r²SCAN+rVV10 gives one O2 molecule on free-standing pristine graphene (remark: r2SCAN+rVV10 missed its lab check on the few such cases measured; bonds of the sheet break open; one such state, which may not be the lowest) an energy relative to the free gas (dissociated and chemisorbed) of 0.49 eV.